{"formula": "monoclinic Ru4Co5Ir3", "sg": "#5", "xc": "r2SCAN+rVV10", "density of states within about 0.4 eV of the Fermi level [states/eV per atom]": 1.187}
{"formula": "(110) orthorhombic La2Rh2Au surface", "sg": "#65", "case": "film 11.4 angstroms in thickness", "xc": "WC", "remark": "doubtful: it includes the strain energy of another functional's geometry", "surface energy [J/m²]": 1.21}
{"formula": "Ca2Mg5Y", "sg": "I4/mmm", "case": "(100) surface, 8.0 Å film", "xc": "LDA", "remark": "doubtful", "density of states within about 0.2 eV of the Fermi level [states/eV per atom]": 0.832}
{"formula": "MgCu4P2", "sg": "P42/mnm", "case": "(001) surface, 7.4 Å film", "xc": "HSEsol", "remark": "doubtful: it includes the strain energy of another functional's geometry", "surface energy [J/m²]": 0.99}
{"formula": "Zr2S3Se", "case": "P substituting for S (site 1 of 3) in a sheet, 1 in 18", "xc": "PBEsol", "remark": "doubtful", "substitution energy [eV]": 2.48}
{"formula": "(11-20) rhombohedral SnSi8C surface", "sg": "#160", "case": "film 7.5 angstroms in thickness", "xc": "PBEsol", "density of states within about 0.2 eV of the Fermi level [states/eV per atom]": 0.271}
{"formula": "triclinic Cr5WOs2S8", "sg": "#1", "xc": "MACE-MPA-0 (machine-learned potential)", "volume [Å³ per atom]": 14.4}
{"formula": "tetragonal TaNi7As2", "sg": "#139", "xc": "r2SCAN", "lattice constant a [Å]": 3.668, "lattice constant c [Å]": 19.02, "density [g/cm³]": 9.625, "mean distance to the nearest neighbour [Å]": 2.399, "shortest distance between two atoms [Å]": 2.332}
{"formula": "Hf4PdPtNi2Si4", "sg": "Pm", "xc": "MACE-MPA-0 (machine-learned potential)", "volume [Å³ per atom]": 17.3}
{"formula": "Ta3NbC", "sg": "P-1", "case": "neutral Ta vacancy (site 2 of 3), 30-atom cell", "xc": "HISS", "density of states within about 0.4 eV of the Fermi level [states/eV per atom]": 0.551}
{"formula": "NiAg2Cu4", "sg": "R3m", "xc": "PBEsol", "density of states within about 0.2 eV of the Fermi level [states/eV per atom]": 0.462}
{"formula": "trigonal MgCd2HgTe4", "sg": "#156", "case": "Vac_Mg^0, periodic cell with 32 atoms", "xc": "PBEsol", "remark": "doubtful", "net spin moment of the cell [μB]": 0.177, "largest spin moment on one atom [μB]": 0.021}
{"formula": "monoclinic Ga4Al4N5As3", "sg": "#8", "case": "Vac_Al^0 (next to 2 N), 32-atom simulation cell, with respect to the elemental phases", "xc": "mBEEF", "remark": "doubtful: it includes the strain energy of another functional's geometry", "formation energy [eV]": 2.73}
{"formula": "cubic Ag3NbS4", "sg": "#215", "case": "Cd_Ag, 1/12 substitution", "xc": "Hartree-Fock", "computed gap between filled and empty levels [eV]": 7.550}
{"formula": "A15 Nb3Al", "sg": "#223", "case": "Li_Al, 12.5% Li substitution", "xc": "r2SCAN", "lattice constant a [Å]": 5.182, "mean distance from the doped site to its 12 nearest neighbours [Å]": 2.922, "change in volume per atom [%]": -0.153}
{"formula": "trigonal HfV2B6", "sg": "#162", "case": "Al_B, 1/18 substitution", "xc": "TM", "remark": "doubtful: it includes the strain energy of another functional's geometry", "substitution energy [eV]": 4.16}